{"compound": "Sn3GeO8", "space_group": "Pmmm", "method": "GGA-PBE", "E − E(Immm ordering) [meV per atom]": 18.38}
{"compound": "ordered Hf0.75Ti0.25O2", "space_group": "Pmm2", "method": "DFT-LDA", "E − E(Immm ordering) [meV per atom]": 3.802}